DFT results

PBEsol on HSE06 geometries predicts that Ti on Hf's site next to Y on Hf's site in HfO2 [Pca21] (charge 0, spin 1/2, about C1 symmetry, nucleus: Hf with 7 O at 2.08 to 2.20 Å, 2.13 Å from the atom with the most spin) (remark: a lower, rearranged state exists; the electron may be partly the host's own) has an atomic spin population (Voronoi partitioning) of -0.006 electrons.
HSE06 gives Al on Si's site next to Si on C's site in 4H-SiC [P63mc] (4H polytype, charge 0, spin 1/2, on the quasi-cubic site of C and the quasi-cubic site of Si, about C3v symmetry, nucleus: Si with 4 C at 1.87 to 1.92 Å, 4.73 Å from the atom with the most spin, mean of 3 alike) an atomic spin population (Voronoi partitioning) of 0.013 electrons, a s-orbital spin population in the atom's PAW sphere of 0.001 electrons, a p-projected spin magnetization within the atom's PAW sphere of 0.006 electrons and a d-orbital spin population in the atom's PAW sphere of 0.002 electrons.